DFT results

| formula | system | theory | remark | result |
|---|---|---|---|---|
| amorphous Ga-Zn oxide (Ga:Zn = 5:1) | O atom (bonded to 3 Ga; 2.76 Å from the defect) at interstitial H (charge -1; as H on metal; nearest metals Zn at 1.6 Å, Ga at 1.8 Å, Ga at 2.7 Å, Ga at 2.8 Å and Ga at 2.8 Å) | HSE06 on r2SCAN geometries | such values missed their lab check; a learned potential made the glass; usually not the lowest form at this charge | ¹⁷O quadrupole coupling C_Q (eQV_zz/h) 6.24 MHz |
| aluminum antimonide AlSb | I$_{\mathrm{Sb}}$ | DD-RSH-CAM | a charge may not be stable; a further charge may be stable | lowest value of q among the stable charge states -2 e |